Simulation summary

According to HSE06 on r2SCAN geometries, an H atom (of a hydroxyl; nearest O at 0.984 and 1.89 Å; its O has Zn at 1.97 Å (which has 4 O), In at 2.11 Å (6 O)) at interstitial H (charge +1; as a hydroxyl; nearest metals Zn at 2.5 Å, In at 2.7 Å, Zn at 2.8 Å, Ga at 3.0 Å and Zn at 3.0 Å) in amorphous In-Ga-Zn oxide (In:Ga:Zn = 1:3:2) (remark: such values missed their lab check, which had only other elements; a learned potential made the glass) has a ²H C_Q of 0.237 MHz and an electric field gradient asymmetry parameter of 0.07. According to r2SCAN, an O atom (bonded to 2 Ga and 1 Zn; 2.61 Å from the defect) at interstitial H (charge +1; as a hydroxyl; nearest metals Ga at 2.3 Å, Zn at 2.4 Å, Ga at 2.5 Å, Ga at 2.9 Å and In at 3.3 Å) in amorphous oxide with a metal composition of In:Ga:Zn = 2:1:2 (remark: such values missed their lab check; a learned potential made the glass; includes a lasting rearrangement of the glass) has a nuclear quadrupole coupling constant C_Q of ¹⁷O of 5.22 MHz and an electric field gradient asymmetry parameter of 0.71. According to r2SCAN, an In atom (bonded to 5 O; 2.91 Å from the defect) at interstitial H (charge -1; as a hydroxyl; nearest metals Ga at 2.4 Å, Zn at 2.6 Å, In at 2.7 Å, Ga at 2.8 Å and In at 2.9 Å) in amorphous oxide with a metal composition of In:Ga:Zn = 3:2:1 (remark: such values missed their lab check, which had only other elements; a learned potential made the glass; it may ionize in a larger cell; metals trap two of the electrons, and in HSE06 such forms are almost never as stable as charge +1) has a ¹¹⁵In nuclear quadrupole coupling constant (C_Q) of 106 MHz and an electric field gradient asymmetry parameter of 0.89. At the r2SCAN+rVV10//rev-vdW-DF2 level, the elementary step CH$_2$CH* + O* → CH$_2$C* + OH* on Ru(0001) (remark: not checked against measurements) shows a Δ$_r$E for separately adsorbed species of 0.24 eV. According to PBEsol, cobalt disilicide [Fm$\bar{3}$m, no. 225] (CaF2-type, [111] compression, all other stresses relaxed to zero) (remark: past the first instability in r2SCAN) has a true compressive stress at 20% compression of 56.6 GPa. At the transition-state theory on rev-vdW-DF2//r2SCAN+rVV10 level, the reaction Cl* + MoOCl4 → MoOCl5* (bound by one of its O in the place of that Cl) on monoclinic HfO$_2$($\bar{1}$11) chlorinated to 2.3 Cl/nm² at terminal sites and 6.9 Cl/nm² at bridging sites (10 Pa gas pressure, 1.31 nm² cell) (remark: this method missed its lab check on sticking probabilities; includes the strain of a crowded layer) shows an Arrhenius E$_a$ of the reaction from the adsorbed state at 250 °C of 0.88 eV, a log k (base 10, k in s⁻¹) for the surface reaction from the adsorbed state at 250 °C of 2.9, a log10 of the reverse rate constant in s⁻¹ at 250 °C of 8.5 and a log10 of the gross forward rate per site in s⁻¹ at 250 °C, not corrected for the reverse reaction of -5.8. At the r2SCAN+rVV10 level, P42/nmc ZrO$_2$ with 12.5 cation% Ge layered plane by plane into adjacent cation planes normal to the polar phase's c-axis (supercell of Zr$_{28}$Ge$_4$O$_{64}$, σ$_{ij}$ = 0 for all components) (remark: not checked against measurements) shows a B$_H$ of 178 GPa and a G$_{VRH}$ of 69 GPa. At the ωB97X-D3(BJ) level, the reactant complex of the gas-phase protolysis MoO2F2 + HCOOH → MoO2(HCOO)F + HF (singlet) shows a scissile Mo–F bond distance of 1.86 Å, a MBO of the Mo–F bond that breaks in the reaction of 0.82, a scissile H–O bond distance of 1.00 Å, a MBO of the H–O bond that breaks in the reaction of 0.89, a distance between the Mo and O atoms that become bonded in the reaction of 2.26 Å and a MBO(Mo–O) for the bond formed during the reaction of 0.33. At the LDA level, layered hexagonal (held flat) AlN with compensating vacancies on 2.08% of the cation sites and compensating vacancies on 2.08% of the N sites (stress-free, Al47N47 cell) shows a lattice parameter a of 3.285 Å and a lattice parameter c of 4.101 Å. At the r2SCAN level, barium titanate [P4mm, no. 99] (tetragonal perovskite structure, in tension along [001], other stresses relaxed) (remark: in r2SCAN the structure is unstable, or nearly so, even before it's strained; the structure may change to another form before the highest stress) shows a lateral strain ε$_{lat}$ normal to the plane containing the load axis and [100] at 55% longitudinal tensile strain of -7.0 % and a lateral strain ε$_{lat}$ normal to the plane containing the load axis and [100] at 57.5% longitudinal tensile strain of -6.4 %. According to rev-vdW-DF2, the dissociation of SiH$_3$OC(CH$_3$)(CHC(CH$_3$)(O))* into acac* and SiH$_3$* on Si-terminated NiSi$_2$(111) (acac: acetylacetonate) has a d$_{TS}$(O-Si), breaking bond of 2.02 Å, a TS imaginary mode frequency with a frozen slab (absolute value) of 147 cm-1, a net Bader charge on the adsorbate in the activated complex of -0.45 e and a zero-point vibrational energy correction to the forward reaction barrier of -0.05 eV. At the HSE06 on r2SCAN geometries level, a Ga atom (bonded to 4 O; 3.67 Å from the defect) at an O vacancy holding two H (charge 0; as two H on metals; the missing O was bonded to 2 Ga and 2 Zn; nearest metals Ga at 1.8 Å, Zn at 2.1 Å, Ga at 2.7 Å, Zn at 2.7 Å and Zn at 3.6 Å) in a-InGaZnO$_4$ at a low density of 5.24 g/cm³ (remark: such values missed their lab check; a learned potential made the glass; includes a lasting rearrangement of the glass) shows a gallium-71 quadrupolar coupling C_Q of -9.6 MHz.